DFT results

Zn5S3Se2 (R3m) (at 1 GPa) was studied in DFT-PBEsol, where its change in volume equals -1.315 %.
Within MACE-MPA-0+D3(BJ) (machine-learned potential), In$_3$ScO$_6$ (R3) (-2.25% biaxial strain in the (0001) plane) is found to have a volume of 12.4 Å³ per atom.
HfTi$_7$Si$_7$Ge (Pm) was studied in DFT-PBEsol, where its density of states within about 0.4 eV of the Fermi level equals 0.390 states/eV per atom.
TiNi$_3$ (Pm$\bar{3}$m) (on the lattice of FeNi3) was studied in DFT-PBEsol, where its bulk modulus equals 278 GPa.